r²SCAN gives In3Ga6As8Te (Cm) (middle pair) a minimum Te–Te separation of 6.024 angstrom.